compound  symmetry  case  theory  result
Ba2V3O9  P21  +2.25% uniaxial strain along [001]  PET-OMat-S (machine-learned potential)  elastic strain energy 2.452 meV per atom; uniaxial tensile stress (negative in compression) 2.170 GPa
ordered CdS0.2Te0.8  R3m  under uniaxial strain of -0.8% in the [1-100] direction  PBEsol  elastic strain energy 0.261 meV per atom; uniaxial tensile stress (negative in compression) -0.324 GPa
rhombohedral Bi2Te3  R-3m  -3.6% uniaxial strain along [1-100], other dimensions held  PET-OMat-S+D3(BJ) (machine-learned potential)  elastic strain energy 9.540 meV per atom; uniaxial tensile stress (negative in compression) -2.579 GPa
SrLiP  P-6m2  under biaxial strain of +2.4% in the (11-20) plane, other dimensions fixed  r²SCAN  elastic strain energy 8.775 meV per atom; mean in-plane normal stress in the tension-positive convention 2.449 GPa
zinc blende MgSe  F-43m  under biaxial strain of +1.6% in the (001) plane, other dimensions fixed  PBEsol  elastic strain energy 3.984 meV per atom; mean in-plane normal stress in the tension-positive convention 1.517 GPa
Sn2Si3Ge3  Pm  +2% uniaxial strain along [001]  r²SCAN  elastic strain energy 3.922 meV per atom; uniaxial tensile stress (negative in compression) 2.498 GPa
ordered La3CuSi0.5Ge0.5Se7  P3  under uniaxial strain of -3.6% in the [1-100] direction  r²SCAN  elastic strain energy 8.260 meV per atom; uniaxial tensile stress (negative in compression) -2.814 GPa
Se2S  C2  biaxially strained by +1.2% in the (010) plane  rev-vdW-DF2  elastic strain energy 1.324 meV per atom; mean in-plane normal stress in the tension-positive convention 0.732 GPa
Mg4ZnO5  I4/m  +1.5% biaxial strain in the (100) plane  PBEsol  elastic strain energy 3.860 meV per atom; mean in-plane normal stress in the tension-positive convention 4.502 GPa
BN  F-43m  +2.25% shear strain between [110] and [001]  AM05  elastic strain energy 4.274 meV per atom; stress in shear 10.40 GPa
Bi3SbSe2Te4  R3m  under uniaxial strain of +1.5% in the [1-100] direction  PET-OMat-S+D3(BJ) (machine-learned potential)  elastic strain energy 0.799 meV per atom; uniaxial tensile stress (negative in compression) 0.564 GPa
CaO  P6_3/mmc  biaxially strained by -0.75% in the (0001) plane  rigid-ion Morse (force field)  elastic strain energy 1.164 meV per atom; mean in-plane normal stress in the tension-positive convention -1.830 GPa
ZnAgCuSiSTe3  P1  biaxially strained by +1.6% in the (001) plane  r²SCAN  elastic strain energy 2.461 meV per atom; mean in-plane normal stress in the tension-positive convention 0.948 GPa
3R β-CuCNS  R3m  uniaxial [11-20] strain of +2%, laterally clamped  MACE-MPA-0 (machine-learned potential)  elastic strain energy 0.979 meV per atom; uniaxial tensile stress (negative in compression) 0.868 GPa
ZnTe  -  under uniaxial strain of -0.8% in the [111] direction  LDA  elastic strain energy 0.406 meV per atom; uniaxial tensile stress (negative in compression) -0.578 GPa
ordered GaTe0.75Se0.25  P3m1  strained +0.75% in shear between [0001] and [11-20]  MACE-MPA-0+D3(BJ) (machine-learned potential)  elastic strain energy 0.071 meV per atom; stress in shear 0.108 GPa